{"formula": "Ta2Si (ditantalum silicide)", "sg": "#140", "xc": "r2SCAN + defect scattering theory", "remark": "not checked against measurements; this defect holds the excess only above a site fraction of about 4e-07 at 400 °C; spin-orbit coupling would change it", "off-stoichiometry residual resistivity coefficient per at.% Ta excess, for Ta atoms occupying Si sites at low defect concentration [μΩ cm]": 59.1}